First-principles data

MgZnSi$_{2}$P$_{4}$ (I-4) / GLLB-SC / electron effective mass 0.35 electron masses
Ag$_{2}$CdGeS$_{2}$Te$_{2}$ (C2) / MACE-MPA-0 (machine-learned potential) / formation energy -0.26 eV per atom
GaSF (R3m), at 2 GPa / HSE06+D3 (remark: without LO-TO splitting) / highest zone-center phonon 645 cm⁻¹
GeAlSbSe (P3m1) / PBEsol on HSE06 bands with spin–orbit coupling / electron mobility at 300 K (mean over directions) 809.1 cm²/(V s) / electron mobility at 300 K (in the basal plane) 786.5 cm²/(V s) / electron mobility at 300 K (along c) 854.5 cm²/(V s) / hole mobility at 300 K (mean over directions) 346.8 cm²/(V s) / hole mobility at 300 K (in the basal plane) 518.5 cm²/(V s) / hole mobility at 300 K (along c) 3.352 cm²/(V s)
Cd3S2Se (Immm) / PBEsol / lowest optical phonon at the zone centre (negative if imaginary) 52.67 cm⁻¹
NbVF$_{6}$ (I4/mmm) / HSE06 / magnetic moment 0.00 μB per atom
V$_{2}$Cu$_{3}$ (I4/mmm), on the lattice of V2Co3 / MACE-MPA-0 (machine-learned potential) / lowest optical phonon at the zone centre (negative if imaginary) 127.5 cm⁻¹
HfZrO4 (Pc), -0.5% biaxial strain in the (001) plane / PET-OMat-S+D3(BJ) (machine-learned potential) / volume 11.1 Å³ per atom